{"compound": "Nb3Au2 intermetallic", "space_group": "I4/mmm", "system": "substitutional Zn impurity at the Au site (Zn(Au)), 1 in 10", "method": "PET-OMAD-S (machine-learned potential)", "substitution energy [eV]": 0.24}
{"compound": "Ca2MnPd3As4", "space_group": "P-4m2", "system": "Cd substituting for Ca, 1 in 8", "method": "r2SCAN+rVV10", "remark": "doubtful: it includes the strain energy of another functional's geometry", "substitution energy [eV]": 3.16}
{"compound": "niobium iodide NbI5", "space_group": "P21/c", "system": "substitutional Se impurity at the I site (Se(I)) (site 2 of 5), 1 in 20", "method": "r2SCAN+D3(BJ)+SOC", "remark": "doubtful: it includes the strain energy of another functional's geometry", "substitution energy [eV]": 1.12}
{"compound": "indium gallium aluminum selenide InGa2AlSe4", "space_group": "P3m1", "system": "substitutional Pb impurity at the Al site (Pb(Al)) (next to 1 In and 3 Se), 1 in 6", "method": "DFT-LDA", "remark": "doubtful: it includes the strain energy of another functional's geometry", "substitution energy [eV]": 1.69}
{"compound": "GeSe2", "space_group": "I-42d", "system": "substitutional Pb impurity at the Ge site (Pb(Ge)), 1 in 10", "method": "r2SCAN+rVV10", "substitution energy [eV]": 0.66}
{"compound": "hafnium iridium silicide Hf2IrSi2", "space_group": "C2/m", "system": "substitutional Bi impurity at the Si site (Bi(Si)), 1 in 12", "method": "r2SCAN+SOC", "remark": "doubtful: it includes the strain energy of another functional's geometry", "substitution energy [eV]": 4.30}
{"compound": "KPbF2Br", "space_group": "C2/c", "system": "Rb substituting for K, 1 in 6", "method": "PET-OMAD-S (machine-learned potential)", "substitution energy [eV]": 0.11}
{"compound": "Cd3HgSe2Te2", "space_group": "Amm2", "system": "substitutional As impurity at the Te site (As(Te)), 1 in 8", "method": "r2SCAN+SOC", "remark": "doubtful: it includes the strain energy of another functional's geometry", "substitution energy [eV]": 1.38}